Calculations on orthorhombic TaNb2VO10 (Amm2) with r2SCAN yield a volume of 16 Å³ per atom.